First-principles data

Q: What does PBEsol give for Fe1 Rh2 Zr3 (P4/mmm)?
A: The transverse sound velocity vt of the polycrystalline aggregate is 1.971 km s⁻¹ and the θD from elastic constants is 260.3 K.